Calculated properties

compound	system	functional	remark	result
free-standing (110) slab of tetragonal (P42/nmc) HfO$_2$ with 6 cation layers	indexed with a = 3.6 Å, b = 3.6 Å, c = 5.2 Å, 1 × (O → NH) per 26 Å² on each surface	r2SCAN on r2SCAN+rVV10 geometries	not checked against measurements; the film left that phase as it relaxed, and what it became depends on the search; the bare film was held to its symmetry	E$_{sub}$ per O replaced by NH (referenced to the clean slab, NH$_3$ consumed, H$_2$O formed, negative if favored) 0.103 eV
free-standing (100) slab of tetragonal (P42/nmc) ZrO$_2$ with 8 cation layers	Miller indices referred to a 3.6 × 3.6 × 5.2 Å cell, 1 NH$_3$ adsorbed per 37 Å² surface cell on each side	r2SCAN on r2SCAN+rVV10 geometries	not checked against measurements; it may have no barrier to the lower form; rough, as the bare film leaves this phase; only metastable	energy of adsorption on the initially bare film, per NH$_3$ (negative when energetically favoured) -0.584 eV